DFT results

| crystal | method | shortest C–Ir bond length between adsorbate and surface [Å] | d_max(C-C) within the adsorbate [Å] |
|---|---|---|---|
| cyclic CH2CHCHCHCHCH adsorbed on the Ir(111) surface | rev-vdW-DF2 | 2.14 | 1.51 |